Computed values

According to B3LYP-D4/C-PCM, the first transition state in the aqueous cleavage of the Si-O bond of Si(OH)3-OGe(OH)3 (a cluster model of SiGe's oxide) by OH⁻ (3 further explicit waters, etchant at 1 mol/L, associative path; at this point: Si-O forms and H transfer) has a r(Si–O_leaving) of 1.652 Å, an unsigned wavenumber of the imaginary mode of 350 1/cm, a Si-O distance (forming bond) of 1.983 Å and an angle between the forming bond and the leaving-group bond of 88 deg.
According to B3LYP-D4/C-PCM, the first intermediate in the aqueous cleavage of the Si-O bond of Si(OH)3-OSiH3 (a cluster model of SiO2) by HF with HCl (3 further explicit waters, etchant at 1 mol/L, its parts already together, associative path; at this point: adduct) has a r(Si–O_leaving) of 1.662 Å, a Si–F bond distance (new bond) of 1.733 Å and an entering group–reaction centre–leaving group bond angle of 91 deg.
According to ωB97X-D3(BJ), the activated complex in the gas-phase reaction between H$_2$O and cyclic OSiH$_2$OSiH$_2$OSiH$_2$ yielding HOSiH$_2$OSiH$_2$OSiH$_2$OH (singlet path; second reactant: a molecular model of a siloxane ring of three Si; surface modeled: silica) has a Si-O distance (forming bond) of 1.86 Å and a Mayer bond index for the forming Si-O bond of 0.79.
According to B3LYP-D4/C-PCM, the third transition state in the aqueous cleavage of the Si-O bond of SiH-O at a corner of the cage Si4O6, whose other corners bear H (a cluster model of hydrogen silsesquioxane) by water (helped by H3PO4) (3 further explicit waters, etchant at 1 mol/L, associative path; at this point: Si-O breaks) has a r(Si–O_leaving) of 1.776 Å and an unsigned wavenumber of the imaginary mode of 37 1/cm.